Calculated properties

formula & symmetry & theory & remark & hole effective mass m$_h$* harmonically averaged over directions [m0] \\
\hline
Ca4SeTe3 & R3m & DFT (PBEsol) & doubtful & 1.765 \\